Formula, Space group, Case, Functional, Mean distance from Si to 2 O neighbours (for the defect's Si) [Å]
β-gallium sesquioxide, C2/m, "pair made of a vacancy on the gallium sublattice and a substitutional silicon impurity at the gallium site, Q = -2, Ga site with 4 nearest neighbours, Ci (near-C2h) symmetry", PBEsol at r2SCAN's lattice, 1.756